Calculated properties

The (Ta(Hf)–Y(Hf)) defect complex in orthorhombic hafnia [Pca21] (charge +1, spin 1/2, about C1 symmetry, nucleus: Ta with 7 O at 1.92 to 2.25 Å, part of the defect, 4.84 Å from the atom with the most spin) was studied in HSE06 (remark: transition-metal guests' couplings missed their lab check; the PAW potential made test molecules' isotropic parts too large; the electron may be partly the host's own; the isotropic part lacks core polarization; in a test radical the isotropic part was over 25% off the all-electron value), where its A(¹⁸¹Ta) principal component (smallest in magnitude) equals 0.08 MHz, its ¹⁸¹Ta principal hyperfine constant of second-largest magnitude equals 0.20 MHz and its ¹⁸¹Ta hyperfine tensor principal value of largest magnitude equals 0.61 MHz.